(10-11) Mg2IrCu3 surface (R-3m, No. 166) by r²SCAN (remark: on (10−11), next to Cu) → barrier to splitting gaseous CH4 in r2SCAN 1.02 eV, barrier to splitting adsorbed CH4 in r2SCAN 1.15 eV, transition-state energy for splitting CH4 in r2SCAN 1.02 eV